First-principles data

At the RPBE//rev-vdW-DF2 level, the reaction Ru(C6H6)(chd)* → Ru(chd)* + C6H6* on Al-terminated RuAl(100) precovered with 22.3 Ru per nm² (1.61 nm² cell, chd: 1,3-cyclohexadiene) (remark: the saddle has no imaginary mode on a rigid slab; the program warned about an electronic state; the search may have missed a lower arrangement of the layer; an earlier saddle may be higher) shows a transition-state energy referenced to the vapor-phase reactant of -3.80 eV.
According to RPBE//rev-vdW-DF2, the formation of SiBr<sub>2</sub>* and Br* from adsorbed SiBr<sub>3</sub> on (010)-oriented ScSi with Sc/Si surface termination (Miller indices for c < a < b) (remark: not checked against measurements) has a Δ<sub>r</sub>E for separately adsorbed species of -1.31 eV.
According to PBEsol ΔSCF on r2SCAN+rVV10 geometries, a surface Ga atom (bonded to 3 As, and to Co of the adsorbate; 0.3 Å below the adsorbate-free surface's top heavy atom) beside intact adsorbed CoCp(CO)2 on GaAs(110) (clean surface) (at a coverage of 0.74/nm²) (remark: its lab check passed, but had no case like this) has a Ga 2p3/2 binding energy shift relative to the substrate peak of 0.12 eV.
At the r2SCAN level, a free-standing 1.3 nm thick (110) film of scandium trialuminide (space group No. 221) (9 atomic layers, Al-terminated on both sides, ordered H adlayer of 4.2 atoms/nm² on the top surface, T = 300 K, transport along [1-10]) (remark: not checked against measurements) shows a Sharvin conductance per unit width of 7.93 G₀/nm, an area-normalized ballistic conductance of 0.473 ×10¹⁵ S/m², a (G<sub>bal</sub>/A)/(G<sub>bal</sub>/A)_bulk of 0.827, a conductivity relative to bulk at the same constant relaxation time of 0.505 and a G<sub>bal</sub>/G<sub>bal</sub>,clean along the same crystal direction of 1.10.
At the HISS level, an interstitial H atom near the interface of a HfO<sub>2</sub> layer on Ge(001) (1.4 Å into the amorphous HfO2 from interface 2, the lower (001) face of Ge against HfO2, bonded to 1 O at charge +1, bonded to 2 Hf at charge -1) (remark: one site in one model; shallow levels aren't counted) shows a stable defect charge state q from VBM to CBM of Ge of 1 e.
At the HSE06 on r2SCAN geometries level, GaN (hexagonal, P63mc) with 6.25% Sc occupancy on the Ga site (2.7×10²¹ cm⁻³) (periodic neutral impurities, r2SCAN lattice of the undoped host, spin-orbit coupling neglected) (remark: not checked against measurements) shows a v<sub>doped</sub>/v<sub>undoped</sub> (conduction band velocity, supercell folding corrected, at the filling level for one electron per dopant) of 0.97, a spectral weight of the unfolded conduction band at the hypothetical E<sub>F</sub> for n = N<sub>dopant</sub> of 90 %, a site-projected CB weight on Sc (at the filling level for 1 electron/dopant) of 3.6 % and a host CB weight on the substitution site before doping (at E<sub>F</sub> for one electron per dopant) of 2.1 %.
According to r2SCAN, titanium dioxide (space group No. 141) (anatase, tension in the [110] direction, remaining stresses allowed to relax) (remark: past the first instability in r2SCAN) has a ΔV/V<sub>0</sub> at 37.5% tensile strain of 14.5 %, a ΔV/V<sub>0</sub> at 40% tensile strain of 16.0 %, a ΔV/V<sub>0</sub> at 42.5% tensile strain of 17.6 %, a ΔV/V<sub>0</sub> at 45% tensile strain of 19.3 %, a ΔV/V<sub>0</sub> at 47.5% tensile strain of 20.9 % and a ΔV/V<sub>0</sub> at 50% tensile strain of 22.5 %.
According to r2SCAN, a Zn atom (bonded to 4 O; 3.70 Å from the defect) at an O vacancy holding one H (charge -1; as H on metal; the missing O was bonded to 2 In, 1 Ga and 1 Zn; nearest metals In at 1.7 Å, Ga at 1.8 Å, Zn at 2.3 Å, In at 2.5 Å and Zn at 3.8 Å) in In-Ga-Zn oxide (amorphous, 4:1:1 metal atomic ratio) (remark: such values missed their lab check; a learned potential made the glass; metals trap two of the electrons, and in HSE06 such forms are almost never as stable as charge +1) has a ⁶⁷Zn C_Q of 19.7 MHz and an EFG asymmetry parameter η of 0.47.
At the ωB97M-V//r2SCAN+rVV10 level, the etch step *GaCl2 + *N + HF(g) + HF(g) → *GaCl2-F + *N-H + HF(g), where F is shared with Ga and Ga (HF splitting its H-F bond over GaCl2 and N, with a second HF as the proton's relay) on GaN(0001) with Cl:Ga(top) = 3:4 (1.05 nm^2 surface supercell) (remark: not checked against measurements; a better way to the gas may need less; other bonds change too; the polar slab has an unscreened field; the product isn't quite the equation's) shows a product desorption energy of 0.06 eV.
At the binary-encounter-Bethe (BEB) theory on G0W0 levels//ωB97X-D3(BJ) level, gaseous SiH3(SH) (name: (sulfanyl)silane) (remark: not checked against measurements) shows an electron-impact TICS at 100 eV of 8.12 Å², an electron-impact TICS at 200 eV of 5.99 Å², an electron-impact TICS at 500 eV of 3.31 Å² and an electron-impact TICS at 1000 eV of 1.96 Å².
At the ωB97X-D3(BJ) level, the reactant complex of the gas-phase abstraction Rh(C2H4)2(acac) + F → Rh(CH3C(O)CHC(CH2)O)(C2H4)2 + HF (doublet; acac: acetylacetonate) shows a S − ΣS(free reactants) at 298 K, 1 bar of -120.1 J/(mol K), a rhodium–fluorine interatomic distance for the additional bond joining the reactants of 2.07 Å, a Mayer bond order of the extra rhodium–fluorine bond connecting the two reactant fragments of 0.70, a net Hirshfeld charge on the first reactant moiety of 0.42 e and a spin density summed over the first reactant's atoms of 0.82.
According to r2SCAN, the recoil ejection of Cl from the surface of initially clean Ge(100)-p(2×2) (asymmetric dimers) with 12.5 Cl/nm² added (outermost Cl coordinated to 1 Ge of the surface, kicked straight out along the normal, lateral cell area 1.28 nm², 0 K) (remark: this method missed its lab check on differences between elements' cohesive energies) has an unrelaxed binding energy of Cl (cost of removal as a neutral atom, all atoms fixed) of 3.56 eV.
According to HSE06, Pd on Ga's site in beta-Ga2O3 (space group C2/m) (charge 0, spin 1/2, on the Ga site with 6 O at a mean 2.00 Å, about C1 symmetry, nucleus: O with 2 Ga at 1.84 to 1.95 Å and 1 Pd at 2.02 Å, 2.02 Å from the atom with the most spin) has a ¹⁷O A-tensor eigenvalue of smallest magnitude of -16.8 MHz, a principal component of A(¹⁷O) with the second-largest magnitude of -17.1 MHz, a largest-magnitude principal value of the ¹⁷O hyperfine tensor of -33.2 MHz and a core-polarization contribution to the ¹⁷O isotropic hyperfine coupling constant of 3.67 MHz.
At the ωB97M-V//ωB97X-D3(BJ) level, the gas-phase dissociation YCl2(NEt2)⁺ → YCl2 + NEt2⁺ (rearranged) (remark: not checked against measurements) shows a dissociation energy (T = 0 K) of 1.35 eV.
At the HSE06 ΔSCF level, an O atom (bonded to 1 Si at 1.62 Å and 1 Sb at 1.98 Å with an angle of 135°; bonded to the added Sb; 1.7 Å into the amorphous SiO2 from the interface) at a Si dangling bond (backed by three O) with Sb in place of the Si (charge 0; 3.0 Å into the amorphous SiO2 from the interface) in a stack of SiO<sub>2</sub> on (001)-oriented Si (remark: atoms' shifts narrowly missed their lab check; one small model of the interface) shows a XPS binding-energy shift of O 1s from the same atom's defect-free value of -0.87 eV.
At the PBEsol level, charge-compensated Sr-doped tetragonal Hf<sub>0.5</sub>Zr<sub>0.5</sub>O<sub>2</sub> (P42/nmc) with Sr on 3.12% of cation sites and vacancies on 1.56% of O sites (Zr<sub>16</sub>Hf<sub>15</sub>SrO<sub>63</sub> SQS supercell, one configuration, matched to the polar phase's (001) plane at -1% biaxial strain, own lowest-energy orientation) (remark: the same calculation in r2SCAN+rVV10 missed its lab check) shows a total energy relative to the ferroelectric orthorhombic (Pca2_1) film of 38.8 meV per formula unit.